Calculated properties

an O vacancy in amorphous InGaZnO4 of low density (5.53 g/cm³) (mean over O sites bonded to 2 Ga + 2 Zn) was studied in DFT-r2SCAN (remark: a learned potential made the glass; not checked against measurements), where its relative energy with respect to the average oxygen site, charge +2 equals 0.00 eV.